Simulation summary

Q: What does HSE give for RhPt2Si [C2/m] (remark: doubtful: it includes the strain energy of another functional's geometry)?
A: The formation energy is -0.68 eV/atom.